ωB97X-D3(BJ) gives gaseous Zr(OMe)3(OSiMe3)⁻ (doublet, anion of: trimethoxo(trimethylsiloxo)zirconium) (remark: the ion is at best metastable) a maximum Hirshfeld spin on an individual OCH₃ fragment of 0.06 and a Hirshfeld spin density on the trimethylsiloxo ligand of 0.05.